Formula  Symmetry  Case  expt.  Theory  Remark  Result
In2Cu2BiSb  P-4m2  at 4 GPa  -  MS-B86bl  doubtful: the k-mesh, or the interpolation on it, may be too coarse  density of states within about 0.2 eV of the Fermi level 0.481 states/eV per atom
Co2Ni  C2/m  -  -  PBEsol+DMFT  -  computed band gap 0.0 eV
Hg3Mg3SSe5  P3m1  -  -  PBEsol  -  elastic constant C44 12.47 GPa; Poisson's ratio (Hill average) 0.372; longitudinal speed of sound in a polycrystal 3.496 km/s; transverse speed of sound in a polycrystal 1.578 km/s; elastic Debye temperature 176.6 K
Ca4PtAg  C2/c  -  -  PET-OMat-S (machine-learned potential)  without LO-TO splitting  highest zone-center phonon frequency 210 cm-1
CsGaTe2  Ama2  +1.5% shear strain between [100] and [001]  -  TASK  -  computed smallest direct gap 2.526 eV
Zn4N  Pm-3m  -  -  SevenNet-0 (machine-learned potential)  -  volume 13 Å³/atom
InGa3Al2N6  C222  -  -  PBEsol  -  longitudinal speed of sound in a polycrystal 7.520 km/s; transverse speed of sound in a polycrystal 4.179 km/s; elastic Debye temperature 610.8 K
Mg2Ag3Cd3  P-6m2  +1.6% uniaxial strain along [1-100], other dimensions held  -  PET-OMAD-S (machine-learned potential)  -  energy relative to the unstrained cell 1.511 meV/atom; uniaxial stress, positive in tension 1.625 GPa
Ti2Pt8Zn3InGa2  I4/mmm  -  -  PET-OMat-S (machine-learned potential)  -  volume 15 Å³/atom
Ca2Pt2Hg  Immm  -  -  LDA  doubtful: it includes the strain energy of another functional's geometry  formation energy -0.8 eV/atom
2H-VS2  -  -  -  r2SCAN+D3(BJ)  -  bulk modulus 52 GPa
C6H5FN2  P-1  at 1.5 GPa  -  r2SCAN+D4  -  computed band gap 3.7 eV
LiZrRhSi  F-43m  -  -  LDA  -  Poisson's ratio (Hill average) 0.293; longitudinal speed of sound in a polycrystal 6.392 km/s; transverse speed of sound in a polycrystal 3.461 km/s; elastic Debye temperature 475.5 K
beta-InSe  -  at 1 GPa  -  HSE06+D3  -  lowest optical phonon at the zone centre (negative if imaginary) 13.44 cm⁻¹
HfZrNi2Au  Cmmm  -  -  PBEsol  -  density of states within about 0.2 eV of the Fermi level 0.586 states/eV per atom
Ta4Ru2NiAl9  P4mm  -  -  r2SCAN  -  volume 15 Å³/atom
Y4SeTe5  C2/m  -  -  PBEsol  -  volume 32 Å³/atom
Ba2InGaO5  Cm  +1% biaxial strain in the (001) plane, other dimensions held  -  r2SCAN  -  mean distance to the nearest neighbour 2.108 Å; shortest distance from Ga to its first shell of neighbours 1.834 Å; longest distance from Ga to its first shell of neighbours 2.154 Å
MnCu2Ga  F-43m  -  -  rSCAN  -  net magnetic moment 0.9 μB/atom
C2ZnN2Se2  P2_1/c  -  -  LDA  -  hole mass (harmonic mean over directions) 1.418 m_e
face-centered cubic Ta  -  -  -  LDA  -  density of states within about 0.2 eV of the Fermi level 1.255 states/eV per atom; mean Fermi velocity 5.579 10⁵ m/s
AgAsF4  P4/mmm  -  -  PET-MAD-S 1.6+D3(BJ) (machine-learned potential)  -  lowest optical phonon at the zone centre (negative if imaginary) -303.7 cm⁻¹
orthorhombic SrCuO2  -  at 10 GPa  -  PET-MAD-S 1.6 (machine-learned potential)  -  volume 13 Å³/atom
BaPdPb3  I4mm  -  -  r2SCAN  doubtful  density of states within about 0.2 eV of the Fermi level 0.360 states/eV per atom
Ti3MoCo2Cu2  P4mm  -  -  r2SCAN  -  density of states within about 0.2 eV of the Fermi level 0.524 states/eV per atom; shear modulus (Hill average) 72.81 GPa; Young's modulus (Hill average) 192.5 GPa; elastic constant C11 301.8 GPa; elastic constant C12 103.4 GPa; elastic constant C13 145.7 GPa
N  C222_1  at 1 GPa  N2 (solid) at ambient pressure: refractive index = 1.22 (4 K)  HSE06+D3  -  onset of strong absorption (10 per μm) 10.09 eV; reflectance at 589 nm 2.720 %; refractive index at 589 nm 1.395; extinction coefficient at 589 nm 0.000; refractive index at 193 nm 1.481; extinction coefficient at 193 nm 0.000
Ga2AlAs2Bi  P3m1  -  -  MS2  -  computed band gap 0.0 eV
Mo3Co4Sn2  P-3m1  +2.25% shear strain between [1-100] and [0001]  -  HISS  -  density of states within about 0.2 eV of the Fermi level 0.331 states/eV per atom; spin polarisation near the Fermi level 20.86 %; largest spin moment on one atom 1.831 μB
HfZr2Rh3  Immm  -1% biaxial strain in the (001) plane  -  OFR2  -  density of states within about 0.2 eV of the Fermi level 0.410 states/eV per atom; energy relative to the unstrained cell 3.421 meV/atom; mean in-plane stress, positive in tension -3.073 GPa
C10H10Br6IN2P  C2/m  -  -  SOGGA  -  mean electron effective mass 0.75 m_e
CrPd8  I4/mmm  spins alternating (001) planes  -  rVV10  -  density of states within about 0.4 eV of the Fermi level 1.316 states/eV per atom; largest spin moment on one atom 2.491 μB
Ga2Al3BAs6  Cm  -  -  PET-OMAD-S (machine-learned potential)  -  volume 21 Å³/atom